ε-Co3N, AFM, alternating (0001) planes
functional: r²SCAN
electronic DOS in a window of about ±0.2 eV centered on the Fermi energy: 0.721 states/eV per atom
highest spin magnetic moment among all atomic sites: 1.397 μ_B
total energy with respect to the ferromagnetically initialised solution: 10.18 meV per Co atom

rhombohedral zinc indium aluminum selenide (Zn3InAlSe6) [R3]
functional: MACE-MPA-0 (machine-learned potential)
lowest Γ-point phonon frequency excluding acoustic modes (imaginary reported as negative): 52.43 1/cm

monoclinic iron cobalt silicide (FeCo3Si2) [Cm], Cm chemical order, 53% hetero-pairs
functional: HSE06
magnetization M: 1.11 μB per atom

tetragonal B4 Sb5 Sc1 [I-4]
functional: mBJ
directionally averaged hole effective mass (harmonic mean): 0.482 m_0